1. HfAl8 in I4/mmm, no. 139: r2SCAN ω_p 5.76 eV, root mean square (RMS) electron velocity on the Fermi surface 6.65 ×10⁵ m/s, ρλ 10.8 ×10⁻¹⁶ Ω m², minimum plasma frequency 5.29 eV, ω_p,max 5.98 eV, ρλ along the most favorable axis 10.1 ×10⁻¹⁶ Ω m²
2. PbHgNpBr6 in P-31c, no. 163: r2SCAN+rVV10 atomic volume 39 Å³ per atom
3. YZr3 in Cmcm: r2SCAN ρλ along the worst axis 37.5 ×10⁻¹⁶ Ω m²
4. Pt4AuIn in P21/m: r2SCAN hyperbolic window width 0.00 eV, interband ε_2 averaged over 800–2500 nm 44